First-principles data

Formula; Symmetry; Case; Functional; Workfunction [eV]
LiPtZn2; Fm-3m; (221) surface; r2SCAN+rVV10; 3.90